Calculated properties

rev-vdW-DF2 + harmonic transition-state theory predicts that outward diffusion of C at the Si-terminated C49-TiSi2(021) surface (axes a < c < b, 1.2 C atoms/nm², from its most stable site up to 2.37 Å deep to that on the surface) (remark: not checked against measurements; the real surface would probably be partly covered by its own adatoms) has a base-10 logarithm of the rate constant in s⁻¹ at 200 °C of 6.2, a base-10 logarithm of the rate constant in s⁻¹ at 300 °C of 7.4 and a base-10 logarithm of the rate constant in s⁻¹ at 400 °C of 8.3.